Rb$_{2}$AgBiCl$_{6}$ (rubidium silver bismuth chloride) [I4/m, tetragonal], Se$_\text{Cl}$ center (4-fold site), 1 out of 18 by r2SCAN -> substitution energy 2.54 eV
AlCu$_{2}$AgSc$_{4}$ [R-3m, rhombohedral], V$_\text{Al}^{0}$ center, 32-atom supercell, elemental reference states by HSE06 (remark: doubtful: it includes the strain energy of another functional's geometry) -> formation energy 1.88 eV
Mo$_{5}$Ta$_{4}$ [I4/mmm, tetragonal] by r2SCAN+SOC -> density of states within about 0.4 eV of the Fermi level 0.657 states/eV per atom
Sc2InSi2 [P4/mbm] by r2SCAN -> elastic constant C33 160.9 GPa, elastic constant C44 77.59 GPa, Poisson's ratio (Hill average) 0.231, longitudinal speed of sound in a polycrystal 6.179 km/s, transverse speed of sound in a polycrystal 3.655 km/s, elastic Debye temperature 453.9 K